rev-vdW-DF2 run on Q³ α-cristobalite SiO₂(101) surface (4.9 SiOH nm⁻²), band of the O-H stretch of weakly hydrogen-bonded OH bonded to Si (2 modes per cell) at the reacting site before the step O-MoCl4* + BEt3 → O-MoEtCl3* + BEt2Cl (earlier: MoCl5 binds at O-H and loses Cl as HCl), 1.6 nm² cell (remark: not checked against measurements) finished: integrated IR absorption intensity per cell, polarised along the surface normal = 160 km/mol
r2SCAN+rVV10 run on otherwise H-terminated Si(111), band of the Si-H stretch of SiH bonded to three Si (one mode per cell) at the reacting site after the step GeH4(g) → GeH3* + H* (at two neighbouring top atoms (bare Si and bare Si)), 1.2 nm² cell (remark: not checked against measurements; the product may have lower forms) finished: integrated IR absorption intensity per cell, polarised along the surface normal = 12 km/mol